Computed values

TaNbMoP3 (P3m1), W_{Ta}, on 1 of 4 sublattice sites
functional: PET-MAD-S 1.6 (machine-learned potential)
substitution energy: 1.16 eV

TaNb4Ga3 (I4/mcm)
functional: GGA-PBEsol
volume: 16.5 Å³/atom

Ta2NbCoWMo4 (Cm)
functional: PBEsol+DMFT
largest lasting moment of a d shell in the paramagnet: 0.740 μB
largest instantaneous moment of a d shell: 1.763 μB
mass enhancement of the quasiparticles: 1.455

CsCl-type TiRu, Pb_{Ru}, on 1 of 16 sublattice sites
functional: r²SCAN
lattice constant a: 3.089 Å
mean distance from the doped site to its 8 nearest neighbours: 2.780 Å
change in volume per atom: 2.147 %

Li2TlCl3(010) (Immm), 12.8 Å thick film
functional: LDA
electron affinity: 3.34 eV

YAu3Ga2 (P-1)
functional: GGA-PBEsol
lattice constant a: 4.419 Å
lattice constant b: 6.569 Å
lattice constant c: 8.201 Å

ordered AgCl0.5Br0.5(010) (Fmm2), 11.8 Å thick film
functional: PBEsol+D3(BJ)
remark: doubtful: it includes the strain energy of another functional's geometry
surface energy: 0.18 J/m2

CdO (P63/m), (0001) surface, 7.4 Å film
functional: PBEsol+D3(BJ)
ionization energy: 5.78 eV